Si17C18 (space group Cm)
functional: r2SCAN
ε_∞: 6.65
frequency of the lowest-lying optic mode at the zone centre: 130 1/cm
highest zone-centre phonon wavenumber with the longitudinal-optical (LO) correction: 981 1/cm
mean wavenumber of the polar vibrational modes: 806 1/cm

ZnGeO3 (space group Pca21)
functional: HSE06
theoretical direct band gap: 3.77 eV